DFT results

LDA gives polar orthorhombic (Pca21) ZrO2 with Mg on 3.12% of the cation sites and compensating vacancies on 1.56% of the O sites (film orientation (111), biaxial strain -2%, alloy model: one Zr31MgO63 SQS, domain state: single, tensor axes: 1 = long axis, 3 = P direction from the fluorite reference) (remark: not checked against measurements) an elastic stiffness coefficient c44 (Voigt notation) of 83 GPa, an elastic stiffness coefficient c55 (Voigt notation) of 91 GPa and an elastic stiffness coefficient c66 (Voigt notation) of 125 GPa. HSE06-D3//r2SCAN+rVV10 gives WCl5 adsorbed on amorphous Al2O3 with 7.2 OH per nm² (coverage 0.90 per nm², intact) (remark: not checked against measurements; one small patch, and a learned potential made the glass; the surface is metastable, as it has a lower form) an adsorption energy E_ads (negative = exothermic) of -2.26 eV. HSE06-D3(BJ)//r2SCAN+rVV10 predicts that the ligand transfer F* + GaCl3 → Cl* + GaFCl2, which hands Cl to a top Zn atom (originally bonded to 4 F and 1 O) on (10-10) surface of fluorinated wurtzite-type ZnO, 11.9 F atoms/nm² (1.34 nm² slab cell) (remark: not checked against measurements; the surface is metastable, as it has a lower form) has an E_ads of the reactant prior to reaction (more negative = stronger binding) of -1.15 eV and a ΔE (separated reactants → separated products, most stable surface structure found) of -0.27 eV. r2SCAN predicts that an O atom (bonded to 3 In; 3.49 Å from the defect) at interstitial H (charge +1; as a hydroxyl; nearest metals Ga at 2.4 Å, In at 2.6 Å, In at 2.6 Å, In at 2.9 Å and In at 3.2 Å) in amorphous In-Ga-O with In:Ga = 1:1 (remark: such values missed their lab check; a learned potential made the glass) has a C_Q (e²qQ/h) of ¹⁷O of 4.68 MHz and an EFG asymmetry parameter η of 0.45.